1. bixbyite In2O3, Ga(In)-Hf(In) complex, defect charge +1, sites: In (6 × O at 2.18 Å) and In (6 × O at 2.13–2.23 Å): r2SCAN (remark: such values missed their lab check, which had only other elements) initial-state In 3d binding-energy shift from the perfect crystal (one atom 2.7 Å from the defect's centre) 0.40 eV, initial-state In 3d binding-energy shift from the perfect crystal (one atom 3.8 Å from the defect's centre) 0.28 eV, initial-state In 3d binding-energy shift from the perfect crystal (one atom 3.9 Å from the defect's centre) 0.46 eV, initial-state In 3d binding-energy shift from the perfect crystal (one atom 4.5 Å from the defect's centre) 0.22 eV, initial-state In 3d binding-energy shift from the perfect crystal (one atom 4.7 Å from the defect's centre) 0.23 eV, initial-state In 3d binding-energy shift from the perfect crystal (one atom 5.3 Å from the defect's centre) 0.42 eV
2. the aqueous reaction HBr + Zn(OH)(SeH)(H2O)2 → ZnBr(OH)(H2O)2 + SeH2, undissociated molecules at 1 mol/L in pure water, no explicit solvent: LC-ωPBE-D3(BJ)/SMD//B3LYP-D4 (remark: checked against only a few measurements) Gibbs energy of reaction at 25 °C -54.2 kJ/mol